* TaMo$_{3}$S$_{7}$Te (space group No. 156), neutral vacant Mo site (Vac$_\text{Mo}$) (site 3 of 3), 36-atom cell, from the pure elements: HSE06 (remark: doubtful: it includes the strain energy of another functional's geometry) formation enthalpy 7.28 eV
* Sc$_{2}$CuAl (space group No. 123), neutral vacant Cu site (Vac$_\text{Cu}$), 32-atom cell, from the pure elements: MACE-MPA-0 (machine-learned potential) formation enthalpy 1.14 eV
* Ba$_{2}$Pd$_{3}$In (space group No. 166), neutral vacant In site (Vac$_\text{In}$), 24-atom cell, from the pure elements: vdW-DF3-opt1 formation enthalpy 1.42 eV
* LaIr2Ge2 (space group P4/nmm), neutral Ge vacancy (5-fold site), 30-atom cell, from the pure elements: r2SCAN+SOC formation enthalpy 3.56 eV
* CaNi$_{4}$Sb$_{2}$ (space group No. 136), neutral H interstitial (H$_\text{i}$), 28-atom cell, from the pure elements: PBEsol formation enthalpy -0.31 eV
* La$_{2}$PdCu$_{3}$Al$_{4}$ (space group No. 115), neutral vacant Cu site (Vac$_\text{Cu}$) (4-fold site), 40-atom cell, from the pure elements: r2SCAN+SOC formation enthalpy 0.85 eV
* Hf$_{3}$Zr$_{4}$CN$_{6}$ (space group No. 1), neutral vacant Zr site (Vac$_\text{Zr}$) (site 1 of 4), 28-atom cell, from the pure elements: r²SCAN formation enthalpy 3.06 eV
* Hf$_{3}$TiS$_{2}$Se$_{6}$ (space group No. 12), neutral antisite Se on the S sublattice (Se$_\text{S}$), 36-atom cell, from the pure elements: r2SCAN+rVV10 (remark: doubtful: it includes the strain energy of another functional's geometry) formation enthalpy 0.48 eV
* ScW$_{2}$Fe$_{9}$ (space group No. 166), neutral vacant W site (Vac$_\text{W}$), 36-atom cell, from the pure elements: SevenNet-l3i5 (machine-learned potential) formation enthalpy 2.62 eV
* BaPd$_{2}$SnSb (space group No. 129), neutral vacant Ba site (Vac$_\text{Ba}$), 30-atom cell, from the pure elements: optB88-vdW (remark: doubtful: it includes the strain energy of another functional's geometry) formation enthalpy 3.52 eV
* PuPb$_{2}$ (space group No. 141), neutral C interstitial (C$_\text{i}$), 24-atom cell, Pb-rich: PBEsol formation enthalpy 1.36 eV
* La$_{4}$IrSe$_{2}$S (space group No. 10), neutral antisite Se on the S sublattice (Se$_\text{S}$), 32-atom cell, from the pure elements: BLYP (remark: doubtful: it includes the strain energy of another functional's geometry) formation enthalpy 0.56 eV